First-principles data

r2SCAN meta-GGA run on substitutional Co on Ni sites at the NiAl(110)/3C-SiC(111) interface (Si-terminated SiC), solute replacing Ni, d = 0.4 Å from the interface plane, solute density 1/1.16 nm⁻², coincidence cell 10:14, twist 10.9°, ε(SiC) = 1.4%, -0.6% (remark: not checked against measurements; an idealized interface, with no sites tried inside the SiC) finished: ΔE_seg from a substitutional site in bulk NiAl (negative = attractive) = -0.20 eV